A freestanding [100]-oriented nanowire, 0.48 nm in diameter, of AuAl2 (space group Fm-3m) (6 atoms per repeat, as Al4Au2, 300 K, current along the wire) was studied in PBEsol on rescaled r2SCAN geometries (remark: not checked against measurements), where its ballistic quantum conductance at ΔEF = -0.2 eV equals 1.95 G₀, its ballistic quantum conductance at ΔEF = -0.1 eV equals 2.07 G₀, its ballistic quantum conductance at ΔEF = +0.1 eV equals 2.62 G₀ and its ballistic quantum conductance at ΔEF = +0.2 eV equals 3.00 G₀.